First-principles data

Task: estimate the rev-vdW-DF2 result for SiHOC(CH₃)(CHC(CH₃)(O)) on the Si-terminated IrSi(011) surface (b < a < c).
Answer: shortest bond from adsorbate O to surface Si 1.69 Å, shortest bond from adsorbate C to surface Si 1.96 Å, shortest bond from adsorbate Si to surface Ir 2.33 Å, longest C-C bond length within the adsorbate 1.52 Å, longest C-O bond length within the adsorbate 1.45 Å and O-Si bond length within the adsorbate 1.65 Å

Q: What does rev-vdW-DF2 give for Si-terminated PtSi(011) slab (axes b < a < c) carrying adsorbed H₂O?
A: The shortest bond from adsorbate O to surface Si is 1.97 Å and the O-H bond length within the adsorbate is 0.99 Å.

Q: What does vdW-DF2 give for trifluoroacetylacetone (enol) adsorbed on bare NiSi(010), in the setting Pnma, whose b is the shortest axis (coverage 0.89 per nm², intact) (remark: the thin slab distorts; the surface is metastable, as it has a lower form)?
A: The shortest bond from adsorbate O to surface Si is 1.71 Å.

Task: estimate the rev-vdW-DF2 result for CH3O adsorbed on Si-terminated CoSi2(111).
Answer: shortest bond from adsorbate O to surface Si 1.66 Å, C-H bond length within the adsorbate 1.10 Å and C-O bond length within the adsorbate 1.43 Å

Task: estimate the r2SCAN+rVV10 result for hexafluoroacetylacetone (enol) adsorbed on amorphous Si2N2O with 1.7 NH2, 3.4 OH and 3.4 NH per nm² (coverage 0.85 × 10¹⁴ cm⁻², molecular state) (remark: one small patch, and a learned potential made the glass; the surface is metastable, as it has a lower form; at best metastable, as a reacted form is lower in r2SCAN+rVV10).
Answer: shortest bond from adsorbate O to surface Si 1.81 Å, shortest bond from adsorbate C to surface N 1.52 Å, shortest hydrogen bond (O-H···O, from the adsorbate's H to the acceptor) 1.75 Å, largest change in C-C bond length on adsorption 0.119 Å, largest change in C-O bond length on adsorption 0.084 Å and largest change in O-H bond length on adsorption -0.027 Å

Task: estimate the rev-vdW-DF2 result for CH₃OH surface species on an MoSi₂(112) slab (tetragonal, Si-terminated).
Answer: shortest bond from adsorbate O to surface Si 2.01 Å, C-H bond length within the adsorbate 1.10 Å, C-O bond length within the adsorbate 1.46 Å and O-H bond length within the adsorbate 0.98 Å

Task: estimate the r2SCAN+rVV10 result for 2,2,6,6-tetramethyl-3,5-heptanedione (enol) adsorbed on dried amorphous SiO2, with strained, exposed Si and 1.4 free OH per nm² (coverage 0.34 × 10¹⁴ cm⁻², molecular state) (remark: one small patch, and a learned potential made the glass; the surface is metastable, as it has a lower form).
Answer: shortest bond from adsorbate O to surface Si 1.71 Å, shortest hydrogen bond (O-H···O, from the adsorbate's H to the acceptor) 1.56 Å, largest change in C-O bond length on adsorption 0.042 Å, largest change in C-C bond length on adsorption -0.039 Å and largest change in O-H bond length on adsorption -0.011 Å